We ran r2SCAN on CsKO2 in Imm2 and found that its crystal density is 3.67 g/cm³, its energy relative to the most stable decomposition products is 30 meV atom⁻¹ and its cohesive energy is 2.94 eV per atom.
We ran HSE06 on BaMg2P2 in #62 and found that its calculated band gap is 1.86 eV.